DFT results

hexagonal Fe-In-Sn compound Fe3InSn2 (0001) (P6/mmm) | DFT (r2SCAN) (remark: on the Fe3In side of (0001), next to Fe) | energy of dissociatively adsorbed CO2 with adjacent fragments, using the r²SCAN functional -1.54 eV
orthorhombic thallium lead selenide TlPb3Se4 (010) (Cmmm) | DFT (r2SCAN) (remark: on the TlPbSe2 side of (010), C next to Se, O to Pb and Se) | energy of dissociatively adsorbed CO2 with adjacent fragments, using the r²SCAN functional 2.62 eV